| crystal | space group | functional | magnetization M [μB per atom] |
|---|---|---|---|
| B$_{2}$Ga$_{5}$InO$_{12}$ | P2$_{1}$/m | DFT-r2SCAN | 0.00 |
| PbIBr | P21/m | rev-vdW-DF2 | 0.00 |
| H$_{2}$Pd$_{2}$RhSc | I-4m2 | DFT-r2SCAN | 0.00 |
| LiPt$_{2}$Zn | R3m | DFT-r2SCAN | 0.00 |
| dolomite-type B$_{2}$O$_{6}$SnSr | - | DFT-r2SCAN | 0.00 |
| lithium magnesium orthosilicate | I-4 | DFT-HSE06 | 0.00 |
| Ba2CaH2Te2 | I4/mmm | DFT-r2SCAN | 0.00 |
| Be$_{2}$Si$_{2}$Yb | C2/m | DFT-r2SCAN | 0.00 |